Computed values

Nb2B (space group R3m), on the lattice of Zr2B / r²SCAN / average DOS within approximately ±0.2 eV of the Fermi level: 0.854 states/eV per atom
MoSe3TeZr (space group P3m1), under an applied pressure of 2 GPa / LDA / average DOS within approximately ±0.2 eV of the Fermi level: 0.616 states/eV per atom
Ti4C2PSe (space group P-6m2) / LDA / average DOS within approximately ±0.2 eV of the Fermi level: 0.425 states/eV per atom
beta-B2Mo / LDA / average DOS within approximately ±0.2 eV of the Fermi level: 0.317 states/eV per atom
Hf2IrPd (space group Fm-3m) / LDA / average DOS within approximately ±0.2 eV of the Fermi level: 0.795 states/eV per atom / ⟨vF⟩: 4.813 10⁵ m/s
Ni3TiZn2 (space group P4/mmm) / r²SCAN+SOC / average DOS within approximately ±0.2 eV of the Fermi level: 0.610 states/eV per atom
MoN4Ta3 (space group P-6m2) / HSE06 / average DOS within approximately ±0.2 eV of the Fermi level: 0.307 states/eV per atom / shear modulus (VRH average): 234.7 GPa / Young's modulus (Voigt–Reuss–Hill average): 582.4 GPa / stiffness matrix element C11: 673.3 GPa / stiffness matrix element C12: 230.6 GPa / stiffness matrix element C13: 175.7 GPa
ordered ScP0.5Sb0.5 (space group P4/mmm) / LDA (VWN) / average DOS within approximately ±0.2 eV of the Fermi level: 0.142 states/eV per atom
GeSnSr2Zn2 (space group P-6m2), at the lattice parameters of Ba2Zn2GeSn / r²SCAN (remark: doubtful) / average DOS within approximately ±0.2 eV of the Fermi level: 0.253 states/eV per atom / direction-averaged Drude plasma frequency: 1.977 eV / intraband plasma frequency ωp (E ∥ ab): 2.329 eV / Drude plasma frequency for light polarized along c: 0.932 eV
AgRu2 (space group R32) / r²SCAN+D3(BJ)+SOC / average DOS within approximately ±0.2 eV of the Fermi level: 1.389 states/eV per atom
La2Ni2Sn (space group Immm), at the lattice parameters of La2Pd2Sn / optB88-vdW / average DOS within approximately ±0.2 eV of the Fermi level: 0.577 states/eV per atom
body-centered tetragonal In / r²SCAN / average DOS within approximately ±0.2 eV of the Fermi level: 0.408 states/eV per atom / ⟨vF⟩: 16.48 10⁵ m/s
Ca2Co3Au (space group R-3m), +2% biaxial strain in the (10-10) plane, other dimensions held / PBEsol / average DOS within approximately ±0.2 eV of the Fermi level: 0.832 states/eV per atom / spin polarization near EF: -59.70 % / largest on-site spin moment: 1.459 μB / E_strained − E_unstrained: 8.996 meV atom⁻¹ / half-trace of the in-plane stress tensor (compression negative): 4.202 GPa
B2 NiMn (space group Pm-3m), +4.5% uniaxial strain along [111] / r²SCAN / average DOS within approximately ±0.2 eV of the Fermi level: 0.513 states/eV per atom / ⟨vF⟩: 4.341 10⁵ m/s / spin polarization near EF: -37.84 % / largest on-site spin moment: 3.905 μB / E_strained − E_unstrained: 21.01 meV atom⁻¹ / uniaxial normal stress (compression negative): 11.13 GPa
MoNiRuW (space group Pmm2) / LDA / average DOS within approximately ±0.2 eV of the Fermi level: 0.913 states/eV per atom / ⟨vF⟩: 3.574 10⁵ m/s
TiCo2Ge (space group Fm-3m), +1% biaxial strain in the (110) plane / mTASK (remark: doubtful) / average DOS within approximately ±0.2 eV of the Fermi level: 0.168 states/eV per atom / ⟨vF⟩: 4.926 10⁵ m/s / spin polarization near EF: 99.69 % / largest on-site spin moment: 1.356 μB